First-principles data

formula	symmetry	system	functional	result
La2CuO4	Cmce	Sc substituting for La, 1 in 8	PBEsol	N(E) within ~0.4 eV of EF 0.168 states/eV per atom
AuLaSi	P6_3/mmc, No. 194	neutral Si vacancy, supercell size: 24 atoms	HSE03	N(E) within ~0.4 eV of EF 0.513 states/eV per atom
cubic pyrochlore Ca2O7Ta2	-	Zn incorporated on the Ca sublattice, 1 out of 8	HSE06	theoretical widest gap in the density of states around EF 4.051 eV; theoretical HOMO-LUMO gap 4.051 eV
AlCaN3Si	P2_1, No. 4	(100) face, 9.8 Å thin film	r2SCAN+D3(BJ)	specific surface energy 1.89 J m-2